Ru (hcp) sigma-7 (21-30)[0001] symmetric tilt boundary containing Nb, Ru-site substitution, d = 2.3 Å from the GB plane, GB area per solute 0.61 nm²
functional: DFT (r2SCAN)
remark: this method missed its lab check
E_seg vs. substitutional solute in bulk Ru (E_seg < 0: segregation favored): -0.49 eV

bimolecular gas-phase exchange AlCl3 + SiH(CH3)3 → AlHCl2 + SiCl(CH3)3
functional: transition-state theory with Eckart tunneling on PBE0-D3(BJ)//ωB97X-D3(BJ)
remark: not checked against measurements
log10 of the high-pressure-limit rate constant (cm³ molecule⁻¹ s⁻¹) at 100 °C: -18.8
log10 of the high-pressure-limit rate constant (cm³ molecule⁻¹ s⁻¹) at 200 °C: -17.9
log10 of the high-pressure-limit rate constant (cm³ molecule⁻¹ s⁻¹) at 300 °C: -17.3
log10 of the high-pressure-limit rate constant (cm³ molecule⁻¹ s⁻¹) at 400 °C: -16.8

amorphous HfF4, reaction HfI4* → Hf vacancy + HfI4(g) at a top Hf atom (originally bonded to 6 F), 1.39 nm² supercell
functional: ωB97M-V//r2SCAN+rVV10
remark: not checked against measurements; a state may be metastable; one site of one small amorphous model
energy required for desorption of the etch product: 1.99 eV

unsupported 8-cation-layer Hf0.5Zr0.5O2 (-101) slab cleaved from the monoclinic P21/c phase, alternating Hf/Zr planes, optimized in-plane lattice constants, areas from the as-cut cell, no adsorbates
functional: r2SCAN+rVV10
remark: not checked against measurements
mean metal–ligand bond distance ⟨d⟩ in metal layer 1 numbered from the surface and averaged over the two faces: 2.037 angstrom
mean metal–ligand bond distance ⟨d⟩ in metal layer 2 numbered from the surface and averaged over the two faces: 2.134 angstrom
mean metal–ligand bond distance ⟨d⟩ in metal layer 3 numbered from the surface and averaged over the two faces: 2.156 angstrom
mean metal–ligand bond distance ⟨d⟩ in metal layer 4 numbered from the surface and averaged over the two faces: 2.136 angstrom

uptake of dissolved C2H3N3 by the aqueous [Cu(C2H3N3)(H2O)2]⁺ cation to form [Cu(C2H3N3)2(H2O)]⁺ with loss of one H2O, ligand, in any protonation state: 1,2,4-triazole
functional: ωB97M-V/SMD//B3LYP-D4 with 12 explicit outer waters
remark: this method missed its lab check; the method's mean absolute error on like measurements is 1.8 log units; a structure keeps a stray imaginary mode
log stability constant (log₁₀ K) at 25 °C: 3.4
standard reaction Gibbs energy at 25 °C: -19.4 kJ mol⁻¹

CuO [P42/mmc, #131]
functional: r2SCAN+rVV10//rev-vdW-DF2
remark: not checked against measurements; open d shells are described poorly without a U
heat of formation at 298 K from solid copper and O2 gas at 1 bar, with harmonic phonons: -0.794 eV per atom

gaseous ZnMe(OSiMe3)⁺, doublet, cation of: methyl(trimethylsiloxo)zinc
functional: ωB97X-D3(BJ)
ZPE correction: 4.056 eV

a-Si3N4 with an areal density of 4.3 per nm² for NH2 and 4.3 per nm² for NH, reaction Mo(CO)6 → Mo(CO)5* + CO at a full inhibitor layer of butyltrihydroxysilane (bound by Si(nBu)(OH)3 + NH2* → SiC4H11O3* + NH3; 3.4 per nm²), less one molecule per cell,, 1.16 nm² surface unit cell, gas-phase pressure of 10 Pa
functional: transition-state theory on ωB97M-V//r2SCAN+rVV10
remark: not checked against measurements; from a constrained structure, not a true saddle; its edge-sharing tetrahedra may be unusually reactive; one patch of a glass that a learned potential made; the reference layer relaxed to a lower form; the slab has a lower form; with estimated vibrations
log10 of the surface reaction rate constant relative to the adsorbed state, k in s⁻¹, T = 250 °C: -1.8